Computed values

At the hybrid DFT (HSE06) level, La₂GeMoO₈ in I4̄ shows a calculated band-gap energy of 4.06 eV.
At the DFT (LDA) level, ScBiO₄ in C2/c shows an electron effective mass m* of 0.35 m_e.
According to DFT (LDA), chalcopyrite zinc tin diarsenide in I4̄2d (under biaxial strain of +0.5% in the (001) plane) (remark: without LO-TO splitting) has a top zone-centre optical mode of 249 cm⁻¹.
At the DFT-PBEsol level, Ti₆Nb₃NiPd₂ in Cmmm (strained +1.12% in shear between [100] and [001]) shows a minimum optical phonon frequency ω_min at the Γ point (imaginary modes negative) of 82.42 cm⁻¹.
At the hybrid DFT (HSE06) level, Al₂STe₂ in Imm2 shows a calculated band-gap energy of 3.29 eV.
At the DFT (r2SCAN) level, CuSc₂InN in P4/mmm shows a formation enthalpy of -0.82 eV per atom.
According to HISS, Be₂ZnSe₃ in Cc has a mean atomic volume of 18.7 Å³ per atom.
At the DFT (LDA) level, W₃TaSi₂C₆ in P3m1 shows a formation enthalpy of 0.31 eV per atom.